Simulation summary

SCAN+rVV10 run on TiN (space group F-43m, No. 216) finished: heat of formation = -1.72 eV/atom; vs experiment: TiN (NaCl type, Fm-3m): formation enthalpy = -336.6 kJ/mol
r2SCAN run on KRhS2 (space group R3m, No. 160) finished: heat of formation = -0.96 eV/atom
r2SCAN+D3(BJ) run on C8H6IN (space group P-1, No. 2) finished: heat of formation = 0.00 eV/atom
RPA@r2SCAN run on Rb2MgH4 (space group I4/mmm) (remark: doubtful: it includes the strain energy of another functional's geometry) finished: heat of formation = -0.34 eV/atom
r2SCAN run on Sr4Zn3Si (space group Pmm2) finished: heat of formation = -0.28 eV/atom
PBEsol run on Mn3Cu5 (space group P2/m, No. 10) finished: heat of formation = 0.15 eV/atom
PBEsol run on FrMnP (space group P4/nmm, No. 129) finished: heat of formation = -0.39 eV/atom
HSE06 run on Ag12Ga3Au (space group Fmm2, No. 42) finished: heat of formation = -0.03 eV/atom